DFT results

Compound & Space group & Case & Method & Remark & Result \\
\hline
wurtz-stannite Cu$_2$HgSiS$_4$ & - & Mg-for-Cu substitution, under the most favorable growth conditions for the defect & r2SCAN with HSE06 band edges & further charges may be stable & defect formation energy of the +1 charge state for E$_F$ at the valence band edge -0.13 eV; defect formation energy of the 0 charge state for E$_F$ at the valence band edge 1.49 eV; defect formation energy of the -1 charge state for E$_F$ at the valence band edge 3.21 eV \\
molybdenite (MoS$_2$) & P6$_3$/mmc & As-for-S substitution, under the most favorable growth conditions for the defect & r2SCAN+rVV10 with HSE06 band edges & - & defect formation energy of the 0 charge state for E$_F$ at the valence band edge 0.97 eV; defect formation energy of the -1 charge state for E$_F$ at the valence band edge 1.06 eV \\
CuHg$_2$BS$_4$ & I-4 & Cu antisite on the Hg site, 2b position, fractional coordinates 0, 0, 0.5, optimal growth conditions for forming the defect & r2SCAN with HSE06 band edges & further charges may be stable & defect formation energy of the -1 charge state for E$_F$ at the valence band edge 0.77 eV; defect formation energy of the -2 charge state for E$_F$ at the valence band edge 2.65 eV \\
w-BN & - & native N interstitial, under the most favorable growth conditions for the defect & r2SCAN with HSE06 band edges & - & defect formation energy of the +1 charge state for E$_F$ at the valence band edge 8.42 eV; defect formation energy of the 0 charge state for E$_F$ at the valence band edge 9.89 eV; defect formation energy of the -1 charge state for E$_F$ at the valence band edge 12.89 eV \\